Simulation summary

* Li2CdNiF6 [R3]: r2SCAN+U magnetisation 0.21 T
* Mg3HfIn4 [I4/mmm, no. 139]: r2SCAN electrons per atom (filled shells, Hf 5d) 3.3, band centre from the Fermi level (filled shells, Hf 5d) -2.05 eV, electrons per atom (filled shells, In 5s) 1.3, band centre from the Fermi level (filled shells, In 5s) -5.89 eV, electrons per atom (filled shells, In 5p) 2.7, band centre from the Fermi level (filled shells, In 5p) -3.19 eV
* EuSiF6 [R-3m]: r2SCAN volume 11.7 Å³ per atom
* Li4CrSnO6 [C2, no. 5]: r2SCAN+U shifted to the HSE06 gap refractive index at 589 nm (at 15° from c) 1.92, refractive index at 589 nm (at 35° from a) 2.09, refractive index at 589 nm (along b) 2.15
* Na2PdC2 [P-3m1]: r2SCAN electron effective mass 0.25 electron masses
* Ca2LaIr2 [Immm, no. 71]: r2SCAN formation energy -0.48 eV per atom
* LaMg5Ga2 [Immm, no. 71]: r2SCAN calculated band gap 0.00 eV
* YInTeO6 [P312, no. 149]: r2SCAN electrons per atom (filled shells, Y 4d) 1.0, band centre from the valence band top (filled shells, Y 4d) -2.63 eV, electrons per atom (filled shells, In 5s) 0.5, band centre from the valence band top (filled shells, In 5s) -4.66 eV, electrons per atom (filled shells, In 5p) 0.7, band centre from the valence band top (filled shells, In 5p) -2.98 eV
* BaCu3Zn2 [Cmcm, no. 63]: r2SCAN reflectance (450 nm) 57 %, reflectance (550 nm) 67 %, reflectance (633 nm) 68 %, reflectance (650 nm) 69 %
* type-II clathrate silicon: r2SCAN formation energy 0.08 eV per atom
* 8H-cadmium(II) iodide [P3m1, no. 156]: r2SCAN shifted to the HSE06 gap+SOC onset of direct absorption at 1 per μm 3.39 eV, calculated onset above band gap 0.47 eV, onset of direct absorption at 10 per μm 3.90 eV, direct absorption at 589 nm 0.00 per μm, efficiency of an ideal solar cell 0.5 μm thick by direct absorption 1.7 %
* CuAu3 [P4/mmm]: r2SCAN states at Fermi level with spin-orbit coupling 0.29 per eV per atom
* Ta5Mo4Pd [P4/mmm, no. 123]: r2SCAN resistivity times mean free path along worst axis 18.5 ×10⁻¹⁶ Ω m²
* Mg2VN3 [Cmc2_1, no. 36]: r2SCAN bulk over shear modulus 2.34, longitudinal sound speed 8.09 km/s, transverse sound speed 4.22 km/s, mean sound speed 4.72 km/s, Debye temperature 614 K, minimum lattice thermal conductivity 1.8 W/(m K)
* LuFe5P3 [Pnma]: r2SCAN nearest neighbours (Fe–P) 2.27 Å, nearest neighbours (Lu–P) 2.78 Å
* La3Al2RhO9 [P-3m1, no. 164]: HSE06 calculated band gap 3.52 eV